Computed values

tetragonal Pd<sub>4</sub>GeSi (space group P4mm) by DFT-HSE06 → C33 317.8 GPa, C44 48.38 GPa, polycrystalline Poisson's ratio ν (Hill average) 0.362, v<sub>L</sub> (polycrystal) 4.924 km/s, transverse sound velocity v<sub>t</sub> of the polycrystalline aggregate 2.290 km/s, Debye temperature Θ<sub>D</sub> from the average sound velocity 311.8 K
AlTiPt6 (space group P4/mmm) by DFT-PBEsol → C33 378.1 GPa, C44 129.5 GPa, polycrystalline Poisson's ratio ν (Hill average) 0.310, v<sub>L</sub> (polycrystal) 4.826 km/s, transverse sound velocity v<sub>t</sub> of the polycrystalline aggregate 2.531 km/s, Debye temperature Θ<sub>D</sub> from the average sound velocity 344.3 K
rhombohedral cadmium indium tin oxide CdIn<sub>2</sub>SnO<sub>6</sub> (space group R-3) by DFT-PBEsol → C33 187.0 GPa, C44 45.67 GPa, polycrystalline Poisson's ratio ν (Hill average) 0.316, v<sub>L</sub> (polycrystal) 5.482 km/s, transverse sound velocity v<sub>t</sub> of the polycrystalline aggregate 2.842 km/s, Debye temperature Θ<sub>D</sub> from the average sound velocity 398.8 K
tetragonal Li<sub>5</sub>BrI<sub>4</sub> (space group I4/mmm) by DFT-PBEsol → C33 40.99 GPa, C44 15.39 GPa, polycrystalline Poisson's ratio ν (Hill average) 0.230, v<sub>L</sub> (polycrystal) 3.207 km/s, transverse sound velocity v<sub>t</sub> of the polycrystalline aggregate 1.898 km/s, Debye temperature Θ<sub>D</sub> from the average sound velocity 215.0 K
tetragonal lutetium sulfide Lu<sub>2</sub>S (space group P4/nmm) by DFT-PBEsol → C33 95.84 GPa, C44 48.01 GPa, directionally averaged bare plasma frequency 2.979 eV, ω<sub>p</sub> (basal plane) 2.988 eV, free-carrier plasma energy in the c direction 2.960 eV, product of resistivity and electron mean free path, averaged over directions 23.53 10⁻¹⁶ Ω m²
RbMgZnBO3Br2 (space group R3) by PBE0 → C33 31.69 GPa, C44 6.66 GPa, polycrystalline Poisson's ratio ν (Hill average) 0.319, v<sub>L</sub> (polycrystal) 4.118 km/s, transverse sound velocity v<sub>t</sub> of the polycrystalline aggregate 2.123 km/s, Debye temperature Θ<sub>D</sub> from the average sound velocity 245.0 K
trigonal Ba-Zn compound Ba<sub>3</sub>Zn<sub>2</sub> (space group P-3m1) by DFT-PBEsol → C33 31.07 GPa, C44 10.19 GPa, directionally averaged bare plasma frequency 3.230 eV, ω<sub>p</sub> (basal plane) 3.400 eV, free-carrier plasma energy in the c direction 2.858 eV, product of resistivity and electron mean free path, averaged over directions 17.04 10⁻¹⁶ Ω m²
hexagonal sodium copper sulfide NaCuS (space group P-6m2) by SG4 → C33 54.49 GPa, C44 14.16 GPa, polycrystalline Poisson's ratio ν (Hill average) 0.285, v<sub>L</sub> (polycrystal) 4.857 km/s, transverse sound velocity v<sub>t</sub> of the polycrystalline aggregate 2.664 km/s, Debye temperature Θ<sub>D</sub> from the average sound velocity 338.6 K
rhombohedral Ba<sub>2</sub>AgO<sub>2</sub>F (space group R-3m) by DFT-r2SCAN → C33 54.17 GPa, C44 12.13 GPa, polycrystalline Poisson's ratio ν (Hill average) 0.382, v<sub>L</sub> (polycrystal) 3.593 km/s, transverse sound velocity v<sub>t</sub> of the polycrystalline aggregate 1.571 km/s, Debye temperature Θ<sub>D</sub> from the average sound velocity 187.0 K
rhombohedral Ni-Sn compound Ni<sub>5</sub>Sn (space group R32) by DFT-PBEsol → C33 339.7 GPa, C44 57.73 GPa, polycrystalline Poisson's ratio ν (Hill average) 0.343, v<sub>L</sub> (polycrystal) 5.526 km/s, transverse sound velocity v<sub>t</sub> of the polycrystalline aggregate 2.700 km/s, Debye temperature Θ<sub>D</sub> from the average sound velocity 397.1 K
ZnTlAs3O6 (space group R3) by HSE03 → C33 49.67 GPa, C44 7.87 GPa, polycrystalline Poisson's ratio ν (Hill average) 0.384, v<sub>L</sub> (polycrystal) 2.309 km/s, transverse sound velocity v<sub>t</sub> of the polycrystalline aggregate 1.002 km/s, Debye temperature Θ<sub>D</sub> from the average sound velocity 127.5 K
tetragonal Sr-Mg-Ti-Pt compound SrMgTiPt<sub>2</sub> (space group I-4m2) by vdW-DF2 → C33 94.58 GPa, C44 24.11 GPa, polycrystalline Poisson's ratio ν (Hill average) 0.342, v<sub>L</sub> (polycrystal) 3.577 km/s, transverse sound velocity v<sub>t</sub> of the polycrystalline aggregate 1.755 km/s, Debye temperature Θ<sub>D</sub> from the average sound velocity 206.4 K
Ti3InAl2 (space group P4/mmm) by DFT-PBEsol → C33 175.8 GPa, C44 101.3 GPa, directionally averaged bare plasma frequency 4.185 eV, ω<sub>p</sub> (basal plane) 4.790 eV, free-carrier plasma energy in the c direction 2.580 eV, product of resistivity and electron mean free path, averaged over directions 10.76 10⁻¹⁶ Ω m²
tetragonal lanthanum palladium gallium nitride LaPdGaN (space group P4/nmm) by DFT-PBEsol → C33 227.2 GPa, C44 61.15 GPa, polycrystalline Poisson's ratio ν (Hill average) 0.321, v<sub>L</sub> (polycrystal) 4.917 km/s, transverse sound velocity v<sub>t</sub> of the polycrystalline aggregate 2.525 km/s, Debye temperature Θ<sub>D</sub> from the average sound velocity 326.5 K
tetragonal platinum aluminum silicide PtAl<sub>4</sub>Si (space group P4/mmm) by DFT-HSE06 → C33 167.3 GPa, C44 84.41 GPa, polycrystalline Poisson's ratio ν (Hill average) 0.276, v<sub>L</sub> (polycrystal) 6.058 km/s, transverse sound velocity v<sub>t</sub> of the polycrystalline aggregate 3.371 km/s, Debye temperature Θ<sub>D</sub> from the average sound velocity 431.5 K
trigonal BaBePH (space group P3m1) by DFT-PBEsol → C33 110.8 GPa, C44 55.43 GPa, polycrystalline Poisson's ratio ν (Hill average) 0.200, v<sub>L</sub> (polycrystal) 5.378 km/s, transverse sound velocity v<sub>t</sub> of the polycrystalline aggregate 3.292 km/s, Debye temperature Θ<sub>D</sub> from the average sound velocity 423.1 K
BeCdGeS4 (space group #82) by DFT-PBEsol → C33 65.86 GPa, C44 37.98 GPa, highest Γ-point phonon frequency of the simulation cell 552.0 cm⁻¹, polycrystalline Poisson's ratio ν (Hill average) 0.276, v<sub>L</sub> (polycrystal) 4.743 km/s, transverse sound velocity v<sub>t</sub> of the polycrystalline aggregate 2.639 km/s
trigonal Zr<sub>6</sub>CN<sub>5</sub> (space group P-31m) by DFT-PBEsol → C33 550.9 GPa, C44 120.9 GPa, polycrystalline Poisson's ratio ν (Hill average) 0.250, v<sub>L</sub> (polycrystal) 7.979 km/s, transverse sound velocity v<sub>t</sub> of the polycrystalline aggregate 4.608 km/s, Debye temperature Θ<sub>D</sub> from the average sound velocity 666.3 K
tetragonal Al<sub>5</sub>P<sub>3</sub>Sb<sub>2</sub> (space group I-4m2) by DFT-PBEsol → C33 100.1 GPa, C44 45.67 GPa, polycrystalline Poisson's ratio ν (Hill average) 0.280, empirical Vickers hardness estimate 5.546 GPa, v<sub>L</sub> (polycrystal) 6.023 km/s, transverse sound velocity v<sub>t</sub> of the polycrystalline aggregate 3.329 km/s
tetragonal barium ruthenium nickel germanide BaRuNiGe<sub>2</sub> (space group I-4m2) by DFT-PBEsol → C33 69.35 GPa, C44 52.36 GPa, directionally averaged bare plasma frequency 2.997 eV, ω<sub>p</sub> (basal plane) 2.634 eV, free-carrier plasma energy in the c direction 3.616 eV, product of resistivity and electron mean free path, averaged over directions 26.31 10⁻¹⁶ Ω m²
rhombohedral cesium rubidium beryllium phosphide Cs<sub>2</sub>Rb<sub>2</sub>BeP<sub>2</sub> (space group R-3m) by DFT-HSE06 → C33 33.83 GPa, C44 3.55 GPa, polycrystalline Poisson's ratio ν (Hill average) 0.327, v<sub>L</sub> (polycrystal) 2.746 km/s, transverse sound velocity v<sub>t</sub> of the polycrystalline aggregate 1.393 km/s, Debye temperature Θ<sub>D</sub> from the average sound velocity 137.3 K
Ba4SiGe (space group R-3m) by DFT-r2SCAN → C33 32.80 GPa, C44 16.30 GPa, polycrystalline Poisson's ratio ν (Hill average) 0.278, v<sub>L</sub> (polycrystal) 3.003 km/s, transverse sound velocity v<sub>t</sub> of the polycrystalline aggregate 1.664 km/s, Debye temperature Θ<sub>D</sub> from the average sound velocity 157.9 K
tetragonal Mg-Pt-In compound Mg<sub>3</sub>Pt<sub>2</sub>In (space group P4/mmm) by DFT-PBEsol → C33 108.3 GPa, C44 26.13 GPa, polycrystalline Poisson's ratio ν (Hill average) 0.290, v<sub>L</sub> (polycrystal) 3.805 km/s, transverse sound velocity v<sub>t</sub> of the polycrystalline aggregate 2.069 km/s, Debye temperature Θ<sub>D</sub> from the average sound velocity 264.4 K
PdAl2Se4 (space group P-42m) by DFT-PBEsol → C33 61.63 GPa, C44 5.06 GPa, polycrystalline Poisson's ratio ν (Hill average) 0.409